Crystal  Symmetry  Functional  VB spin splitting [meV]  Spin-splitting parameter α of the valence band [eV Å]  Conduction-electron spin splitting [meV]  CB spin-splitting coefficient α [eV Å]
rhombohedral Sb2TeSe2  R3m  r2SCAN + SOC  110  1.4  320  3.7
monoclinic Ba3Sn2As4  C2/c  r2SCAN + SOC  0.00  0.00  0.00  0.00